Computed values

[HSE06 hybrid DFT] RuCoCu4Au3 (space group Imm2) (remark: doubtful: it includes the strain energy of another functional's geometry): mixing energy relative to RuCu4Au4 and RuCo4Cu4 in the I4/mmm structure = -19.59 meV atom⁻¹
[r2SCAN meta-GGA] Au2Cu4Co2Ru (space group Immm, #71) (remark: doubtful: the cell and its end members may not have kept one structure): mixing energy relative to RuCu4Au4 and RuCo4Cu4 in the I4/mmm structure = 47.76 meV atom⁻¹